1. Nb1 Pd1 Si1 [Pnma]: r2SCAN bulk resistivity at room temperature 77.0 μΩ·cm